Calculated properties

* CeSn3O8 (Pm-3m): MACE-MPA-0 (machine-learned potential) (remark: doubtful: the cell and its end members may not have kept one structure) energy of mixing from CeO2 and SnO2 in the Fm-3m structure 79.27 meV/atom
* Ce3SnO8 (Pm-3m): r2SCAN+rVV10 (remark: doubtful: the cell and its end members may not have kept one structure) energy of mixing from CeO2 and SnO2 in the Fm-3m structure 89.24 meV/atom
* CeSnO4 (P4/mmm): HSE06 energy of mixing from CeO2 and SnO2 in the Fm-3m structure 125.9 meV/atom